Simulation summary

RPBE predicts that La2O2Te (lanthanum oxytelluride) [I4/mmm, No. 139] has a calculated electronic band gap of 2.07 eV.